Simulation summary

ScZr₃In₃ intermetallic in P6₃/m, #176, (0001) slab, 12.2 Å thin film
functional: r²SCAN+rVV10
work function: 3.98 eV

Mg₄RhGa intermetallic in I4/mcm, #140, Ga-site Pb, 1/4 substitution
functional: r2SCAN meta-GGA
lattice constant a: 6.577 Å
lattice constant c: 10.95 Å
mean distance from the doped site to its 10 nearest neighbours: 2.927 Å
change in volume per atom: 3.247 %

fluorite CaF₂, Ca-site Hf, 1/8 substitution
functional: vdW-DF2
theoretical widest gap near the Fermi level: 6.872 eV
theoretical gap between filled and empty levels: 0.000 eV
expt.: undoped CaF2 (fluorite, Fm-3m): band gap 12.11 eV (298 K)

BaIrGa₆ intermetallic in P4/mmm, #123, Ba-site K, 1/4 substitution
functional: r2SCAN meta-GGA
density of states within about 0.4 eV of the Fermi level: 0.375 states/eV per atom

vanadium nitride (V₈N) in P4₂/mnm, #136
functional: SevenNet-l3i5 (machine-learned potential)
volume: 12.6 Å³ per atom

ZrIr intermetallic in Cmcm, #63, (001) slab, 6.5 Å thin film
functional: HISS
theoretical band gap: 0.00 eV

ScAuGa intermetallic in P-62m, #189, Ga-site Zn, 16.7% Zn substitution
functional: r2SCAN meta-GGA
remark: doubtful
density of states within about 0.4 eV of the Fermi level: 0.324 states/eV per atom

ordered In₀.₅Ga₀.₃₇₅Al₀.₁₂₅P in Pm, #6, neutral In on the Ga site (site 2 of 3), 32 atoms per supercell, pure elements as reference
functional: r²SCAN+rVV10+SOC
remark: doubtful: it includes the strain energy of another functional's geometry
formation energy: 0.30 eV

ordered Mg₀.₇₅Cd₀.₂₅Se in P-43m, #215, Se-site P, 1/16 substitution
functional: DFT (PBEsol)
substitution energy: 2.86 eV

rubidium magnesium bismuth arsenide (Rb₄Mg₄BiAs₃) in I4mm, #107
functional: SCAN+rVV10
mean electron effective mass: 0.13 electron masses

ZrCo₂Al intermetallic in Pm-3m, #221
functional: r2SCAN meta-GGA
lattice constant a: 6.073 Å
density: 7.000 g/cm³
mean distance to the nearest neighbour: 2.581 Å
mean distance from Zr to its 8 nearest neighbours: 2.680 Å

ordered LaPtSb₀.₅P₀.₅ in P3m1, #156, neutral Sb on the P site, supercell of 24 atoms
functional: vdW-DF3-opt1
density of states within about 0.4 eV of the Fermi level: 0.397 states/eV per atom

Hf₅TaRu₆ intermetallic in Immm, #71, (001) slab, 20.3 Å thin film
functional: DFT (PBEsol)
surface energy: 2.28 J/m²

Ta₇W₅ intermetallic in Cmmm, #65, neutral vacant Ta site (next to 7 Ta and 7 W), supercell of 24 atoms
functional: DFT (PBEsol)
density of states within about 0.4 eV of the Fermi level: 0.856 states/eV per atom

wurtzite-derived BeSiN₂, Si-site Ru, 1/16 substitution
functional: HSE06 hybrid DFT
theoretical widest gap near the Fermi level: 2.901 eV
theoretical gap between filled and empty levels: 2.901 eV

MgNiO3 in R-3, neutral Mg-on-Ni antisite, 40-atom cell, from the pure elements
functional: DFT-LDA
remark: doubtful: it includes the strain energy of another functional's geometry
formation energy: -0.87 eV

sodium gold oxide (NaAuO₂) in Cmcm, #63, neutral vacant Au site, supercell of 48 atoms
functional: vdW-DF2
net spin moment of the cell: 2.995 μB
largest spin moment on one atom: 0.427 μB

V₃Cr₂ intermetallic in I4/mmm, #139, (001) slab, 21.8 Å thin film
functional: r2SCAN meta-GGA
work function: 3.97 eV

potassium lithium rhodium oxide (K₂Li₂RhO₄) in C2/m, #12, O-site Se (3-fold site), 1/16 substitution
functional: HSE06 hybrid DFT
remark: doubtful: it includes the strain energy of another functional's geometry
substitution energy: 2.68 eV

Sc₂SbSe in R-3m, #166
functional: DFT (PBEsol)
remark: without LO-TO splitting
highest zone-center phonon frequency: 244 cm⁻¹

Pb2FeBiO6 in C2/m
functional: DFT-LDA
remark: not the ground state; doubtful: it includes the strain energy of another functional's geometry
formation energy: -1.42 eV per atom

GeSi₃C₃Sn in Amm2, #38
functional: DFT (PBEsol)
lowest optical phonon at the zone centre (negative if imaginary): 93.16 cm⁻¹

TiBi2 in Fddd
functional: OFR2
density of states within about 0.4 eV of the Fermi level: 0.577 states/eV per atom

lanthanum yttrium antimonide (La₅Y₃Sb₈) in R-3m, #166, neutral Y on the La site (site 1 of 3), 32 atoms per supercell, pure elements as reference
functional: r2SCAN meta-GGA
formation energy: 0.16 eV